the reaction NH3* → NH2* + H* on Ru(0001) precovered with 0.6 cymene per nm², 1.59 nm² cell, cymene: p-cymene
functional: harmonic transition-state theory on r²SCAN+rVV10//rev-vdW-DF2
remark: the same calculation in rev-vdW-DF2 missed its lab check on clean surfaces' barriers; any barrier to entering the layer is left out
log10(s_r) at 300 °C, with s_r the reactive sticking coefficient without blocking by the layer: -3.4

the reaction HCOOH* → COOH* + H* on Mo(110) precovered with 1.7 PhEt per nm², 1.75 nm² cell, PhEt: ethylbenzene
functional: harmonic transition-state theory on r²SCAN+rVV10//rev-vdW-DF2
remark: the same calculation in rev-vdW-DF2 missed its lab check on clean surfaces' barriers; the barrier may be too high, as the path starts above the reactants' lowest state; the search may have missed a lower arrangement of the layer; any barrier to entering the layer is left out
log10(s_r) at 300 °C, with s_r the reactive sticking coefficient without blocking by the layer: 0.0